First-principles data

Calculations on a surface Ru atom (bonded to 6 Al and 4 Ru, and to C of the adsorbate; 0.1 Å above the adsorbate-free surface's top heavy atom; one of 2 alike) beside intact adsorbed CH2 on clean RuAl(110) (coverage 1.00 per nm²) with r2SCAN+rVV10 yield a length of the shortest ruthenium–aluminum bond of 2.59 Å, a Ru-Al bond length (max) of 2.67 Å, a lower end of the Ru–Ru bond-length range of 2.92 Å, a longest Ru–Ru bond of 3.03 Å and a Ru(surface)-C(adsorbate) bond distance of 2.09 Å.